Q: What does PBE0-D3(BJ)//ωB97X-D3(BJ) (ωB97X-V for some structures) give for the product complex of the gas-phase oxygen transfer Ru(PhEt) + N2O → RuO(PhEt) + N2 (triplet; PhEt: ethylbenzene) (remark: not checked against measurements)?
A: The ΔH(298 K) relative to separated reactants is -284.0 kJ mol⁻¹.

Q: What does optB88-vdW//rev-vdW-DF2 give for the splitting of SiCl2OH* into SiCl2* and OH* on the Mo3Si(110) surface with silicon as the outermost layer (remark: the same calculation in rev-vdW-DF2 missed its lab check)?
A: The ETS − EIS, with the adsorbed reactant as initial state is 0.67 eV.

Q: What does CCSD(T)//ωB97X-D3(BJ) give for the gas-phase dissociation CF3CF=CHF → CHFCFCF2 + F (parent molecule: (Z)-1,2,3,3,3-pentafluoropropene) (remark: not checked against measurements)?
A: The 0 K bond dissociation energy is 5.11 eV.

Q: What does r2SCAN+rVV10 give for benzotriazole adsorbed on TiN(111), with a full layer of NH in the places of the next N (coverage 1.08 per nm², intact) (remark: an idealized termination)?
A: The total Bader charge summed over the adsorbate atoms, net of nuclear charge is -0.04 e and the Δφ upon adsorption is 0.74 eV.